First-principles data

Compound & Space group & System & Method & Remark & Result \\
\hline
Zr3TaSe8 & - & P substituting for Se (site 4 of 4) in a sheet, 4.17% P & DFT (r2SCAN) & - & workfunction 5.12 eV \\
Pt5In & P-62m & Co substituting for Pt (next to 3 In and 9 Pt), 3.33% Co & HISS & - & DOS near EF (about ±0.4 eV) 0.465 states/eV per atom; near-EF spin polarization -27.16 %; M_tot per cell 9.234 μB; largest local magnetic moment (spin contribution) 2.591 μB \\
Br2 H1 K1 & I4/mcm, no. 140 & S_Br center, 1 of 16 replaced & HSE12s & - & theoretical widest band gap in the vicinity of the Fermi level 3.547 eV; theoretical energy of the lowest unoccupied state relative to the highest occupied state 1.549 eV; M_tot per cell 1 μB; largest local magnetic moment (spin contribution) 0.175 μB \\
Ag1 K2 Se4 V1 (100) surface & Fddd, no. 70 & film thickness 7.3 Å & DFT-PBEsol & - & specific surface energy 0.81 J/m^2 \\
Fe1 Hf4 Si1 (101) surface & P4/mcc, no. 124 & film thickness 6.1 Å & hybrid DFT (HSE06) & doubtful: it includes the strain energy of another functional's geometry & specific surface energy 2.06 J/m^2 \\
Pt1 S7 Sn3 Te1 & R3m, no. 160 & V_S^0 center (site 2 of 3), 24 atoms/cell & DFT-PBEsol & - & theoretical widest band gap in the vicinity of the Fermi level 0.474 eV; theoretical energy of the lowest unoccupied state relative to the highest occupied state 0.474 eV \\
Co2 Ni4 Zr1 & - & (101) film, about 11 Å thick, orientation given in the ordered crystal's axes, with gold in place of the outermost nickel & DFT-PBEsol & - & net magnetic moment μ 0.49 μB/atom \\
MgPd3Cu2 & P-3m1 & (10-10) surface, 3.7 Å film & DFT (r2SCAN) & - & specific surface energy 1.77 J/m^2 \\
Pd2 Si2 Y1 (100) surface & I4/mmm, no. 139 & film thickness 8.2 Å & DFT (r2SCAN) & doubtful & DOS near EF (about ±0.2 eV) 0.539 states/eV per atom \\
Cu4 La1 Sc1 (10-10) surface & P6/mmm, no. 191 & film thickness 3.7 Å & HISS & - & theoretical band gap 0.00 eV \\
Al4 Ni1 Rh3 & P4/mmm, no. 123 & - & DFT (r2SCAN) & - & DOS near EF (about ±0.4 eV) 0.345 states/eV per atom \\
Ge1 O4 Ti1 & P21212, no. 18 & Sb_Ge center, 1 of 8 replaced & hybrid DFT (HSE06) & doubtful: the run may have ended in a false, metastable or unconverged electronic or spin state & substitutional energy 2.10 eV \\